DFT results

HSE06, with r2SCAN's spin-orbit correction predicts that HfTaN3 (R-3) (wavelength: 355, thickness: 2000, diameter: 80, bias: 5, gap: HSE06, bands: semilocal) has a calculated band gap energy E$_{g}$ of the photodiode material of 2.82 eV.